{"formula": "the reaction CH2NH2* → CHNH2* + H* on Si-terminated tetragonal MoSi2(112)", "xc": "RPBE//rev-vdW-DF2", "remark": "not checked against measurements; the surface itself rearranges", "reaction energy (each species adsorbed separately) [eV]": 0.39}